DFT results

LiTlO (space group R-3m); r²SCAN+rVV10; ΔHf -1.37 eV/atom
Sn3Ge2Si (space group I-4m2); PBEsol; minimum optical phonon frequency ω_min at the Γ point (imaginary modes negative) 50.35 1/cm